Calculated properties

Calculations on Cu2Al2SeS3 (C2) with HSE yield an average distance from S to its 4 nearest neighbors of 2.302 Å.
Calculations on Hg4SeS2Te (Pm) with r²SCAN yield an average distance from S to its 4 nearest neighbors of 2.607 Å and an average distance from Se to its 4 nearest neighbors of 2.681 Å.